DFT results

Q: What does DFT-PBEsol give for Sb substituting for Zr in Cs2ZrI6 (space group Fm-3m) (1 in 4)?
A: The substitution energy is 3.7 eV.